Compound & Case & Method & Remark & ΔE_TS (vs. separated reactants) [eV] & Activation energy from the adsorbed state [eV] & ΔE, separated reactants → adsorbed products [eV] & Reaction energy to the fully separated products, referenced to the separated reactants [eV] \\
\hline
a-HfO2 with a surface OH coverage of 6.7 per nm² & reaction [C2H4S2]H* + Hf(NMe2)4 → [C2H4S2]Hf(NMe2)3* + HNMe2 (Hf(NMe2)4 = tetrakis(dimethylamido)hafnium) at a full inhibitor layer of 1,2-ethanedithiol (bound by ethanedithiol + OH* → C2H5S2* + H2O; 3.3 per nm²), 1.19 nm² supercell & optB88-vdW//r²SCAN+rVV10 & not checked against measurements; one patch of a glass that a learned potential made & -0.71 & 0.34 & -1.82 & -0.96 \\